First-principles data

r2SCAN+SOC run on triclinic MgGaAlSeS2Te (P1, no. 1), +1.6% equibiaxial strain in (001), other strain components zero finished: energy difference ΔE with respect to the unstrained lattice = 3.446 meV per atom, half-trace of the in-plane stress tensor (compression negative) = 1.302 GPa
HSE06+D3(BJ) run on InGaO3 (Cmc21), -1.5% uniaxial strain along [100] finished: calculated Eg^dir = 3.549 eV, energy difference ΔE with respect to the unstrained lattice = 1.894 meV per atom, tension-positive uniaxial stress = -3.349 GPa; vs expt.: unstrained InGaO3 (β-Ga2O3 type, C2/m): band gap = 3.3 eV (approximate)
vdW-DF2 run on cubic IrPt (Pm-3m, no. 221) (remark: without LO-TO splitting) finished: highest phonon wavenumber at q = 0 (without LO–TO splitting) = 111 cm⁻¹
r2SCAN+SOC run on tetragonal TaTi2Al4 (I4/mmm, no. 139) finished: near-Fermi-level density of states (DOS, window half-width ≈ 0.2 eV) = 0.515 states/eV per atom